Simulation summary

formula	symmetry	case	theory	remark	result	observed
VHfO₄	Pc	-2% biaxial strain in the (001) plane	DFT (PBEsol)	-	longest V–X distance (X = first-shell neighbor) 2.217 Å; ε_⊥ (normal to the (001) plane) 1.758 %	-
β-NaFeO2-type InLiSe₂	-	-	DFT (LDA)	-	volume per atom 25.1 Å³/atom	-
CdGe₂SiTe₅	P3m1	-1.6% biaxial strain in the (0001) plane	rev-vdW-DF2	doubtful	E(ε) − E(0) 1.397 meV/atom	-
SnSSe	P-3m1	+1.5% biaxial strain in the (0001) plane	PBE+D3(BJ)	without LO-TO splitting	highest phonon wavenumber at q = 0 (without LO–TO splitting) 310 cm⁻¹	-
TiRu2Al	P4/mmm	-	SevenNet-0 (machine-learned potential)	without LO-TO splitting	highest phonon wavenumber at q = 0 (without LO–TO splitting) 334 cm⁻¹	-
Cd₂SSe	Cm	Cm order with 50% unlike pairs	DFT (PBE)	-	ΔH_f -0.62 eV per atom	-
Ga3PAs2	Imm2	-	DFT (PBEsol)	-	longest As–X distance (X = first-shell neighbor) 2.450 Å	-
PtSSe	-	isolated sheet	DFT (LDA)	-	computed band-gap energy 1.48 eV	-
Ni5Pd3	I4/mmm	-	DFT (PBE)	-	total magnetic moment per atom 0.59 Bohr magnetons per atom	-
Co₈NbW₂Ti	P3m1	-	vdW-DF-C09	-	mean density of states in a window of roughly ±0.4 eV centred on E_F 1.472 states/eV per atom; largest on-site spin moment 0.009 μB	-
ZrSeS	P3̄m1	-	r²SCAN+D3(BJ)	-	density ρ 4.659 g/cm^3; ⟨d_NN⟩ 2.646 Å; unit-cell parameter a 3.625 Å; c-axis length 25.34 Å; average nearest-neighbor distance at the 6-coordinate Zr site 2.646 Å	-
A-type Sc₂O₃	-	-	DFT (r2SCAN)	-	computed band-gap energy 3.97 eV	Sc2O3 (cubic, Ia-3): band gap = 6.0 eV